First-principles data

transition-state theory on rev-vdW-DF2//r2SCAN+rVV10 gives the reaction [C5H7O2]* + Mo(NtBu)2(NMe2)2 → NMe2* + [C5H7O2]Mo(NtBu)2(NMe2) (Mo(NtBu)2(NMe2)2 = bis(tert-butylimido)bis(dimethylamido)molybdenum) at a full inhibitor layer of acetylacetone (enol) (bound by Hacac + NH2* → C5H7O2* + NH3; 3.4 per nm²), less one molecule per cell, on amorphous Si₃N₄, surface groups: 4.3 NH₂/nm² + 4.3 NH/nm² (1.16 nm² supercell, gas pressure 10 Pa) (remark: not checked against measurements; crowded by its periodic images; from a constrained structure, not a true saddle; its edge-sharing tetrahedra may be unusually reactive; one patch of a glass that a learned potential made; the final products' energy is unknown; the slab has a lower form; with estimated vibrations) a common logarithm of the net per-site reaction rate in s⁻¹ at 150 °C, competition from other reactions ignored of -50.5, a common logarithm of the net per-site reaction rate in s⁻¹ at 250 °C, competition from other reactions ignored of -41.9 and a common logarithm of the net per-site reaction rate in s⁻¹ at 350 °C, competition from other reactions ignored of -36.0.
rev-vdW-DF2 predicts that Al(CH3)2Cl adsorbed on Al-terminated θ-CuAl2(001) precovered with 2.2 acac per nm² (1.83 nm² cell, acac: acetylacetonate) (remark: this method missed its lab check on clean surfaces; the surface itself rearranges; the layer has a lower arrangement that the search missed) has an adsorption energy ΔE_ads (exothermic negative) of -1.51 eV.
transition-state theory on optB88-vdW//r2SCAN+rVV10 predicts that the reaction [C6H6N]* + HfI4 → I* + [C6H6N]HfI3 at a full inhibitor layer of aniline (bound by aniline + OH* → C6H6N* + H2O; 4.2 per nm²) on amorphous HfO₂ surface bearing 6.7 OH groups per nm² (1.19 nm² supercell, gas pressure 10 Pa) (remark: not checked against measurements; one patch of a glass that a learned potential made; with estimated vibrations) has an Arrhenius activation energy of the gaseous product's desorption step, 250 °C of 1.02 eV and a log10 of the rate coefficient for desorption of the gaseous product in s⁻¹ at 250 °C of 9.8.
GGA-PBEsol gives Pt [Fm-3m] (remark: not checked against measurements) a bulk Sharvin conductance per unit area in the [110] direction at 300 K of 2.14 ×10¹⁵ S/m².
harmonic transition-state theory on r2SCAN+rVV10//rev-vdW-DF2 gives the CCHCHCHCC* + O* → CCHCCHCC* + OH* step on the (101̄5) surface of Ru (remark: the same calculation in rev-vdW-DF2 missed its lab check on barriers; the barrier may be too low, as DFT didn't follow the whole path; the barrier may be far too high, as the path may not begin at the reactant's lowest pose) a lg(k_f/s⁻¹) at 200 °C, site-normalised, unit coverages of -11.2, a lg(k_f/s⁻¹) at 300 °C, site-normalised, unit coverages of -6.9, a lg(k_f/s⁻¹) at 400 °C, site-normalised, unit coverages of -3.8 and a log10 of the backward rate constant in site⁻¹ s⁻¹ at 300 °C and unit coverages of -0.6.
r2SCAN+rVV10 gives scandium-doped wurtzite AlN (41.7% of cation sites) (zero stress, one Al₂₈Sc₂₀N₄₈ special quasirandom structure (SQS), single-domain) (remark: functionals disagree widely) a d33,f (clamped film, along c) of 17.15 pm/V.
rev-vdW-DF2 predicts that the band of the wag of SiH2 bonded to two Si (mixed with the twist of SiH2 bonded to two Si; one mode per cell) at the reacting site after the step Si2H6(g) → Si2H5* + H* (at the two atoms of one dimer (bare Si and bare Si)) on otherwise hydrogen-saturated 2×1 silicon (001) surface (cell area 2.4 nm²) (remark: the product may have lower forms) has a harmonic frequency of 676 1/cm.
B3LYP-D4/C-PCM gives the fourth intermediate in the aqueous cleavage of the Si-N bond of Si(NH2)2F-NHSiH3 (a cluster model of silicon nitride) by water (4 further explicit waters, in pure water, associative path; at this point: adduct) a d(Si–N) for the bond to the leaving group of 1.994 Å, an interatomic distance between Si and O in the new bond of 1.626 Å and an angle between the newly formed bond and the leaving-group bond of 88 °.
scalar-relativistic r2SCAN gives a free pair of neutral fluorine and gold atoms (μ < 0 if Au is δ−, lowest-energy electronic solution found) a dipole moment μ at an interatomic distance of 1.2 Å of -1.14 D, a dipole moment μ at an interatomic distance of 1.3 Å of -0.20 D, a dipole moment μ at an interatomic distance of 1.4 Å of 0.64 D, a dipole moment μ at an interatomic distance of 1.5 Å of 1.40 D, a dipole moment μ at an interatomic distance of 1.6 Å of 2.06 D and a dipole moment μ at an interatomic distance of 1.8 Å of 3.17 D.
r²SCAN gives C on Al's site next to interstitial H in α-Al2O3 [R-3c] (charge 0, C3 symmetry, local vibrational mode: the highest of 4, mainly a stretch of C-H) a ν_anh(0→1) of the uncoupled mode of 3582 1/cm, an anharmonic wavenumber of the first overtone of 7078 1/cm, an anharmonic fundamental wavenumber with deuterium substituted for hydrogen of 2644 1/cm, an anharmonicity-corrected H/D isotopic wavenumber ratio of 1.355 and a relative anharmonic correction to the harmonic frequency of -2.4 %.
LC-ωPBE-D3(BJ)/SMD//B3LYP-D4 with no outer waters predicts that the aqueous conversion of [WOF(OH)2(H2O)2] (distorted octahedral, doublet) to [WOF(OH)2(H2O)] (trigonal bipyramidal, doublet) (reaction balanced with liquid water) (remark: not checked against measurements) has a ΔG°(25 °C) of 6.2 kJ/mol.
LAK ΔSCF on r2SCAN geometries predicts that an O atom (neighbours Ga at 1.87 Å (which has 4 O), Zn at 2.07 Å (2 O), In at 2.16 Å (5 O), Zn at 2.17 Å (4 O); 3.56 Å from the defect) at an O vacancy holding one H (charge -1; as H on metal; the missing O was bonded to 1 Ga and 2 Zn; nearest metals Zn at 1.9 Å, Ga at 2.0 Å, Zn at 2.1 Å, Ga at 2.6 Å and Zn at 2.9 Å) in amorphous InGaZnO4 (remark: not checked against measurements; a learned potential made the glass; metals trap two of the electrons, and in HSE06 such forms are almost never as stable as charge +1; includes a lasting rearrangement of the glass; without the cell's charged background, about 0.2 eV higher per unit of positive charge) has an E_B(O 1s) − ⟨E_B(O 1s, defect-free film)⟩ of 0.41 eV.
ωB97X-D3(BJ) predicts that gaseous AlCl3(C2H4)⁺ (doublet, in loosely held pieces, cation of: trichloro(ethylene)aluminium) (remark: DFT may falsely share the charge between the ion's pieces) has a Hirshfeld partial charge on aluminum of 0.61 e, an algebraically smallest Hirshfeld charge of an individual chlorine atom of -0.12 e, a maximum Cl partial atomic charge (Hirshfeld) of 0.03 e, a Hirshfeld atomic spin population of aluminum of 0.01, a least positive Hirshfeld spin population of any chlorine atom of 0.00 and a highest Cl Hirshfeld spin population of 0.24.
transition-state theory on rev-vdW-DF2//r2SCAN+rVV10 gives the reaction triazole → C2H3N3* (with its ring open; triazole = 1,2,4-triazole) on bare Cu(111) surface (0.88 nm² supercell, gas pressure 10 Pa) (remark: this method missed its lab check on sticking probabilities; with estimated vibrations) a common logarithm of the net per-site reaction rate in s⁻¹ at 150 °C, competition from other reactions ignored of -11.4, a common logarithm of the net per-site reaction rate in s⁻¹ at 250 °C, competition from other reactions ignored of -9.1, a common logarithm of the net per-site reaction rate in s⁻¹ at 350 °C, competition from other reactions ignored of -7.5 and a common logarithm of the net per-site reaction rate in s⁻¹ at 450 °C, competition from other reactions ignored of -7.1.
PBEsol on r2SCAN geometries predicts that Ir_Mo in a-MoN (mean of the per-site values) (remark: not checked against measurements; a learned potential made the glass; some hops end in hardly any well; only 2 sites gave a value; sites were chosen for an easy hop of the host's atom) has an activation energy of the vacancy hop relative to that of Mo itself (difference in barriers minus vacancy binding) of -0.57 eV.
a mean-field microkinetic model on optB88-vdW//rev-vdW-DF2 (worse than guessing on published processes) gives thermal ALD of NbSi2 on Si-terminated NbSi2(10-12) from Nb(N(CH3)2)5, then SiH3CH3 (doses: 10 Pa for 2 s then 100 Pa for 10 s, with 5 s purges) (remark: this model missed its lab check; growth from the precursor alone may be false; the model has no sink for the precursor's carbon, so any that stays limits growth; saturation is unsure, as dense layers rebuild the surface; no growth of NbSi2, with solid C favoured; that may be false, as this functional puts deposition too far uphill; not yet steady) a net areal density of Nb atoms added per cycle at 200 °C of 0.00 atoms/nm², a net areal density of Si atoms added per cycle at 200 °C of 0.011 atoms/nm², a net areal density of Nb atoms added per cycle at 300 °C of 0.00 atoms/nm² and a net areal density of Si atoms added per cycle at 300 °C of 0.00 atoms/nm².
r2SCAN on HSE06 geometries gives the point defect Vac_Si in 4H-SiC [P6₃mc, no. 186] (4H polytype, charge -2, spin 1, on the quasi-cubic site of Si, about Cs symmetry, nucleus: Si with 4 C at 1.83 to 1.90 Å, 1.83 Å from the atom with the most spin) (remark: not fully relaxed) an atomic spin population (Voronoi partitioning) of 0.006 electrons.
GGA-PBEsol predicts that a cluster of 5 Mn atoms on the clean (100) surface of distorted cubic TaN (most favorable lying-down configuration) (remark: a soft, vacancy-free slab, unlike the real crystal) has a shortest Mn-Mn internuclear distance in the cluster of 2.54 Å, a shortest adsorbate–N(surface) distance of 1.87 Å, a q_B(cluster) of 0.92 e, a net Hirshfeld spin moment of the cluster of 17.2 μB and a cluster–support adhesion energy, E_adh (gas-phase cluster fixed in the adsorbed geometry as reference, positive for binding) of 10.63 eV.
r2SCAN+rVV10 gives B4-type ZnO with 50% of its cation sites occupied by Mg, columnar dopant ordering along the c axis (relaxed lattice, Zn₂₄Mg₂₄O₄₈ simulation cell, single ferroelectric domain) (remark: this method missed its lab check) a piezo coefficient d33 of 16.9 pm/V, a piezo coefficient d31 of -7.5 pm/V, a piezo coefficient d15 of -10.1 pm/V and a d33,f (clamped film, along c) of 8.20 pm/V.
HSE06 on r2SCAN+rVV10 geometries predicts that Lu-doped rocksalt GaN with 8.33% of the cation sites substituted (fully relaxed Ga₄₄Lu₄N₄₈ supercell, one special quasi-random structure) (remark: this method missed its lab check) has a calculated band gap (counting any defect levels) of 1.9 eV.
collision-limit rate theory on r2SCAN-D4//ωB97X-D3(BJ) predicts that the gas-phase ligand exchange Ti(CH3CH(CH3)O)4 + AlH3 → TiH(CH3CH(CH3)O)3 + AlH2(CH3CH(CH3)O) (remark: not checked against measurements; no saddle was found, and the real rate may be far lower; the pair may be trapped as a complex) has an upper-bound log₁₀[k_∞(100 °C)/(cm³ molec⁻¹ s⁻¹)] of -9.7, an upper-bound log₁₀[k_∞(200 °C)/(cm³ molec⁻¹ s⁻¹)] of -9.4, an upper-bound log₁₀[k_∞(300 °C)/(cm³ molec⁻¹ s⁻¹)] of -9.3 and an upper-bound log₁₀[k_∞(400 °C)/(cm³ molec⁻¹ s⁻¹)] of -9.3.
harmonic transition-state theory on optB88-vdW//rev-vdW-DF2 predicts that the reaction Ta(CH3NCH2)(N(CH3)2)4* → Ta(N(CH3)2)4* + CH3NCH2* on Al-terminated Al3Ta(110) (remark: the same calculation in rev-vdW-DF2 missed its lab check on barriers) has a log10 of the forward rate constant in s⁻¹ at 200 °C of 3.6, a log10 of the forward rate constant in s⁻¹ at 300 °C of 5.5, a log10 of the forward rate constant in s⁻¹ at 400 °C of 6.8 and a log10 of the backward rate constant in site⁻¹ s⁻¹ at 300 °C and unit coverages of 0.9.
GGA-PBEsol predicts that (Ca, Ti)-codoped w-AlN with Ca on 16.7% and Ti on 16.7% of cation sites ((0001) layer biaxially strained by +1%, one Al₃₂Ca₈Ti₈N₄₈ quasirandom cell, no configurational averaging) (remark: the same calculation in r2SCAN+rVV10 missed its lab check) has an electromechanical coupling factor kt² of 12.1 %.
r²SCAN predicts that an isolated 3.04 nm thick (110) slab of AlNi [Pm3̄m, no. 221] (15 ML, T = 300 K, I ∥ [001]) (remark: not checked against measurements) has a conductance per unit width in the ballistic limit (Fermi energy shifted by -0.2 eV) of 36.5 G₀/nm, a conductance per unit width in the ballistic limit (Fermi energy shifted by -0.1 eV) of 36.2 G₀/nm, a conductance per unit width in the ballistic limit (Fermi energy shifted by +0.1 eV) of 35.7 G₀/nm and a conductance per unit width in the ballistic limit (Fermi energy shifted by +0.2 eV) of 35.2 G₀/nm.